Calculated properties

RPBE on rescaled PBEsol geometries run on Pt (space group No. 225), Co impurity on the (111) surface, unreconstructed, with the B step (close-packed, with a triangular microfacet), on the vicinal (332) surface with terraces 12.8 Å wide, one Co per 8.3 Å of step, with Co in place of a top-layer Pt atom at the step's foot finished: magnetic moment on the Co atom = 2.2 μ_B